Computed values

At the r²SCAN level, the 12 O atoms (those within 4 Å of the defect) at an O vacancy (charge +2; the missing O was bonded to 3 In and 1 Ga; nearest metals Ga at 2.1 Å, In at 2.3 Å, In at 2.4 Å, In at 2.5 Å and Zn at 3.1 Å) in InGaZnO4 in the amorphous state (remark: not checked against measurements; a learned potential made the glass; includes a lasting rearrangement of the glass; without the cell's charged background, about 0.2 eV higher per unit of positive charge) shows a site-averaged initial-state O 1s CLBE shift relative to the same sites without the defect of 0.27 eV. At the ωB97M-V/SMD//B3LYP-D4 with no outer waters level, aqueous [PbF4]²⁻ (seesaw, singlet) shows a net atomic charge of lead from intrinsic atomic orbitals of 1.22 e and an average net charge per F ligand from IAO population analysis of -0.81 e. According to RPBE on rescaled r2SCAN geometries (VASP), O interstitial at the (111) CTB in aluminum (Al) (Fm-3m) (remark: not checked against measurements) has a segregation energy at the lowest-energy site in the fault (negative = bound) of -0.006 eV. At the B2GP-PLYP-D3(BJ)//ωB97X-D3(BJ) level, the gas-phase ion-pair formation e⁻ + MnI → Mn⁺ + I⁻ + e⁻ (remark: not checked against measurements) shows a thermochemical threshold at 0 K of 6.64 eV. According to HSE06 on r2SCAN geometries, interstitial N at the Frank partial of interstitial type in Si (Fd-3m) (Burgers vector 1/3⟨111⟩, line along ⟨110⟩, fault plane (111), core structure: 5/7 ring, with every atom fourfold, one defect per 15.4 Å of line) (remark: the same calculation in r2SCAN missed its lab check) has an Eb to the dislocation (q = 0, Eb > 0 attractive) of 2.36 eV, an Eb to the dislocation (q = +1, Eb > 0 attractive) of 2.32 eV and an Eb to the dislocation (q = -1, Eb > 0 attractive) of 2.23 eV. At the r2SCAN+rVV10 with HSE06 band edges level, Ti in an interstitial position (Ti_i) in indium antimonide (InSb) (remark: an unsure finite-size correction; a lower state may be missing; spin-orbit coupling matters here, and is left out; less sure for a partly filled d or f shell; a charge may not be stable; this method missed its lab check) shows a charge-state transition level (3+/2+) referenced to the VBM of 0.00 eV, a charge-state transition level (3+/2+) under the CBM of 0.36 eV, a charge-state transition level (2+/+) referenced to the VBM of 0.22 eV and a charge-state transition level (2+/+) under the CBM of 0.14 eV. At the r²SCAN level, an O atom (bonded to 2 In and 1 Zn; 3.26 Å from the defect) at interstitial H (charge -1; as H on metal; nearest metals Zn at 1.6 Å, In at 2.0 Å, Zn at 3.0 Å, Ga at 3.1 Å and Zn at 3.2 Å) in amorphous In-Ga-Zn oxide (In:Ga:Zn = 5:1:6) (remark: not checked against measurements; a learned potential made the glass; usually not the lowest form at this charge; without the cell's charged background, about 0.2 eV higher per unit of positive charge; with the core hole its sign may differ) shows an initial-state O 1s core-level shift (CLS) from the mean O binding energy in the defect-free film of -0.58 eV and an initial-state ΔBE(O 1s) vs. the same atom without the defect of -0.53 eV. According to r2SCAN+rVV10, the etch step (*N)2(*NH)Si(NH2) + HCl(g) → (*N)2(*NH)SiCl + NH3(g) (HCl replacing NH2) on β-Si3N4(0001) with 6.0 NH2 and 6.0 NH per nm² (1.50 nm² cell) (remark: the saddle covers only a later part of the step) has a Si-Cl separation at the saddle point (bond formed in the reaction) of 2.31 Å, a N-H separation at the saddle point (bond formed in the reaction) of 1.01 Å, a r(Cl-H) at the TS, bond broken of 2.69 Å, a r(Si-N) at the TS, bond broken of 2.70 Å and a lower bound on the magnitude of the transition-state imaginary frequency of 212 cm-1. According to transition-state theory on ωB97M(2)//PBE0-D3(BJ), the gas-phase reaction Mo(NtBu)2(NMe2)2 + NH3 → Mo(NtBu)2(NH2)(NMe2) + HNMe2 (remark: not checked against measurements; the barrier from the reactants' complex may be much higher) has a log10 of the effective first-order rate constant in s⁻¹ for 100 Pa of coreactant at 200 °C of -3.4, a log10 of the effective first-order rate constant in s⁻¹ for 100 Pa of coreactant at 300 °C of -2.4 and a log10 of the effective first-order rate constant in s⁻¹ for 100 Pa of coreactant at 400 °C of -1.7. At the LAK + Boltzmann transport with a constant relaxation time level, C49-titanium disilicide (r2SCAN-relaxed structure, a < c < b) (remark: the same calculation in r2SCAN missed its lab check on Hall coefficients for a constant mean free path; a component's sign depends on the scattering that is assumed; so anisotropic that a polycrystal's value can lie far from the mean) shows an ordinary Hall coefficient R0 at 295 K in a weak field parallel to a (negative for electron-like carriers) of -13.5 ×10⁻¹⁰ m³/C, an ordinary Hall coefficient R0 at 295 K in a weak field parallel to b (negative for electron-like carriers) of -1.22 ×10⁻¹⁰ m³/C, an ordinary Hall resistivity per unit field ρH/B at 295 K for weak B along c (negative for electron-like conduction) of -4.10 ×10⁻¹⁰ m³/C and an orientationally averaged weak-field ordinary Hall coefficient at 295 K of -6.29 ×10⁻¹⁰ m³/C. According to scalar-relativistic ωB97M-V, the Ta + Re system (two neutral atoms in free space) (lowest electronic state found, classical scattering, repulsive part of the potential, vs. center-of-mass energy) (remark: not checked against measurements) has a transport cross section at 100 eV of 4.94 Å², a transport cross section at 300 eV of 3.43 Å², a transport cross section at 1000 eV of 2.11 Å² and a transport cross section at 3000 eV of 1.26 Å². At the GGA-PBEsol level, C on O's site in MgO (Fm-3m) (charge +4, C relaxed off the site, like an interstitial beside a vacancy) shows a carbon–oxygen separation (3 closest O atoms neighbouring C or its initial position) of 1.46 Å, a C–O bond-stretching force constant k (3 closest O among the neighbours of C and of its original site) of 10.3 eV/Å², a carbon–magnesium separation (3 closest Mg atoms neighbouring C or its initial position) of 2.13 Å, a C–Mg bond-stretching force constant k (3 closest Mg among the neighbours of C and of its original site) of 7.6 eV/Å², a carbon–magnesium separation for the 4th closest Mg in the combined coordination environment of C and its unrelaxed site of 2.21 Å and a longitudinal spring constant between carbon and its 4th nearest magnesium atom among the neighbors of its relaxed and initial positions of 6.2 eV/Å².